Simulation summary

* TeSe (P3$_{2}$21, trigonal), gap: HSE06, wavelength: 589, thickness: 500: r²SCAN+D4 with independent particles and HSE06's gap, at long wavelengths n(0) (IPA) 3.80, zero-frequency birefringence at the independent-particle level 0.645 [expt.: TeSe (phase not stated): refractive index 2.8 (film, at 550 nm)]
* half-Heusler FeTiTe, compare: mixture: RPBE against the same mixture RPBE reaction energy for formation from the competing phases 37 meV atom⁻¹
* CaMn2AsP (P21/m): HSE06 calculated energy band gap 0.78 eV
* TlBO$_{3}$ (R-3c, rhombohedral): a calculation of effective masses (r²SCAN on HSE06's structure, without spin-orbit coupling) m$_{h}$* along the lightest direction 1.25 m_e, effective hole mass m$_{h}$* along the direction of largest mass 2.30 m_e, vertical energy spacing from the valence band edge to the next band below 0.81 eV, smallest r2SCAN-calculated vertical energy difference between the electron band and the next band near the CB edge 3.29 eV, smallest energy separation to the next band among states near the valence band maximum 0.49 eV